First-principles data

Task: estimate the PET-OMAD-S+D3(BJ) (machine-learned potential) result for InTe (indium telluride) (P63/mmc).
Answer: lowest zone-center optical phonon frequency (negative if imaginary) 20.41 cm-1

Task: estimate the PET-MAD-S 1.6 (machine-learned potential) result for NaAsSeTe (R3m).
Answer: lowest zone-center optical phonon frequency (negative if imaginary) 33.18 cm-1

Task: estimate the r2SCAN+rVV10 result for rhombohedral As.
Answer: lowest zone-center optical phonon frequency (negative if imaginary) 195.2 cm-1

Task: estimate the PET-OMAD-S+D3(BJ) (machine-learned potential) result for InGaNAs (P3m1).
Answer: lowest zone-center optical phonon frequency (negative if imaginary) 24.58 cm-1

Task: estimate the EAM (force field) result for Co5AgNi4 intermetallic (P3m1).
Answer: lowest zone-center optical phonon frequency (negative if imaginary) 34.37 cm-1

Task: estimate the PET-OMat-S (machine-learned potential) result for InSc5N6 (indium scandium nitride) (R32).
Answer: lowest zone-center optical phonon frequency (negative if imaginary) 143.7 cm-1

Q: What does DFT-LDA give for AlB2 (aluminum boride) (P6/mmm)?
A: The lowest zone-center optical phonon frequency (negative if imaginary) is 305.1 cm-1.

Task: estimate the GFN1-xTB (tight binding) result for a sheet of MoSe2 (+0.5% uniaxial strain along a shortest lattice vector).
Answer: lowest zone-center optical phonon frequency (negative if imaginary) 139.5 cm-1

Task: estimate the CHGNet 0.3.0 (machine-learned potential) result for KRbCr2O3 (potassium rubidium chromium oxide) (R-3m).
Answer: lowest zone-center optical phonon frequency (negative if imaginary) -792.1 cm-1

Q: What does r2SCAN meta-GGA give for a sheet of MoS2 (+1% uniaxial strain along a shortest lattice vector)?
A: The lowest zone-center optical phonon frequency (negative if imaginary) is 278.8 cm-1.

Task: estimate the DFT (PBEsol) result for C15 ZrMo2 (Fd-3m) (+1.6% biaxial strain in the (001) plane).
Answer: lowest zone-center optical phonon frequency (negative if imaginary) 163.2 cm-1

Q: What does PBE+D3 give for BaCu2S2 (barium copper sulfide) (I4/mmm) (uniaxial strain ε = +1% along [100])?
A: The lowest zone-center optical phonon frequency (negative if imaginary) is 75.92 cm-1.